1. HfB12 (0 0 1) (No. 225), 3.7 Å film: LDA electronic density of states near the Fermi level (within about 0.2 eV) 0.471 states/eV per atom
2. Zr2N (No. 141): r2SCAN+SOC electronic density of states near the Fermi level (within about 0.2 eV) 0.401 states/eV per atom
3. ZrV3C4 (11-20) (No. 166), 7.5 Å film: r2SCAN+SOC electronic density of states near the Fermi level (within about 0.2 eV) 0.462 states/eV per atom
4. NiSe (R-3m), sheet, 3 layers: r2SCAN electronic density of states near the Fermi level (within about 0.2 eV) 0.744 states/eV per atom
5. Heusler VNi2Ga (1 1 0), 4.0 Å film: r2SCAN electronic density of states near the Fermi level (within about 0.2 eV) 0.728 states/eV per atom
6. η-TiNi3 (P63/mmc), (0001) surface, 14.4 Å film: PBEsol electronic density of states near the Fermi level (within about 0.2 eV) 0.635 states/eV per atom
7. AgCu9 (P4/m): r2SCAN+D3(BJ) electronic density of states near the Fermi level (within about 0.2 eV) 0.279 states/eV per atom
8. Y3PdAg2 (No. 164): HSEsol electronic density of states near the Fermi level (within about 0.2 eV) 0.527 states/eV per atom
9. Hf2TaGe6 (No. 21): r2SCAN+SOC electronic density of states near the Fermi level (within about 0.2 eV) 0.264 states/eV per atom
10. TaWSi, slab model of the (010) surface, about 9 Å thick ({100} on the underlying tetragonal axes), with Nb for the outermost Ta: r2SCAN electronic density of states near the Fermi level (within about 0.2 eV) 0.807 states/eV per atom
11. Ni3Al2 (No. 43): r2SCAN+rVV10 electronic density of states near the Fermi level (within about 0.2 eV) 0.539 states/eV per atom
12. Zr4Sn2CN (P-3m1), (11-20) surface, 8.3 Å film: r2SCAN+rVV10+SOC electronic density of states near the Fermi level (within about 0.2 eV) 0.457 states/eV per atom
13. YAu4Sn (P4/mmm): PBEsol electronic density of states near the Fermi level (within about 0.2 eV) 0.365 states/eV per atom
14. PtCu (1 1 0) (No. 26), 7.9 Å film: r2SCAN electronic density of states near the Fermi level (within about 0.2 eV) 0.787 states/eV per atom
15. ScAu2Al (Fm-3m), (110) surface, 4.6 Å film: HSE06 (remark: doubtful) electronic density of states near the Fermi level (within about 0.2 eV) 0.358 states/eV per atom
16. YAuBi2 (1 0 0) (No. 129), 9.2 Å film: optB86b-vdW (remark: doubtful) electronic density of states near the Fermi level (within about 0.2 eV) 0.546 states/eV per atom
17. Sc5GeTe4 (No. 87): BEEF-vdW electronic density of states near the Fermi level (within about 0.2 eV) 0.647 states/eV per atom
18. Zr5C4N (Immm), (010) surface, 9.3 Å film: SG4 electronic density of states near the Fermi level (within about 0.2 eV) 0.236 states/eV per atom
19. ScCo2BSi (1 0 0) (No. 107), 7.2 Å film: rev-vdW-DF2 electronic density of states near the Fermi level (within about 0.2 eV) 0.652 states/eV per atom
20. rock-salt ScAs (0 0 1), 8.1 Å film: r2SCAN electronic density of states near the Fermi level (within about 0.2 eV) 0.101 states/eV per atom
21. Ag3Te2 (P-421m), (101) surface, 8.3 Å film: LDA electronic density of states near the Fermi level (within about 0.2 eV) 0.564 states/eV per atom
22. Sc4PtAu2Zn (R-3m), (11-20) surface, 11.7 Å film: HSE06 electronic density of states near the Fermi level (within about 0.2 eV) 0.520 states/eV per atom
23. Rh5Zn (1 0 1) (No. 123), 13.1 Å film: HSE12s electronic density of states near the Fermi level (within about 0.2 eV) 0.785 states/eV per atom
24. 1T-PdSe2, two-dimensional crystal, 3 layers: BEEF-vdW electronic density of states near the Fermi level (within about 0.2 eV) 0.431 states/eV per atom
25. Ca2ScO3 (0 0 1) (No. 71), 9.9 Å film: HSE03 electronic density of states near the Fermi level (within about 0.2 eV) 0.228 states/eV per atom
26. HfTa2MoC3 (No. 160): r2SCAN+SOC electronic density of states near the Fermi level (within about 0.2 eV) 0.176 states/eV per atom
27. Pt3Ga (1 0 1) (No. 140), 11.2 Å film: r2SCAN electronic density of states near the Fermi level (within about 0.2 eV) 0.596 states/eV per atom
28. MgLaGa2Al (1 0 0) (No. 119), 6.5 Å film: PBEsol electronic density of states near the Fermi level (within about 0.2 eV) 0.819 states/eV per atom
29. PtPd8 (0 0 1) (No. 139), 7.8 Å film: optB88-vdW electronic density of states near the Fermi level (within about 0.2 eV) 2.030 states/eV per atom
30. WMoPt4 (1 1 0) (No. 123), 5.8 Å film: r2SCAN electronic density of states near the Fermi level (within about 0.2 eV) 0.893 states/eV per atom
31. Sr5MgIn4 (1 1 0) (No. 123), 8.6 Å film: PBEsol electronic density of states near the Fermi level (within about 0.2 eV) 0.895 states/eV per atom
32. TaVSi (0 0 1) (No. 62), 3.9 Å film: PBEsol electronic density of states near the Fermi level (within about 0.2 eV) 0.773 states/eV per atom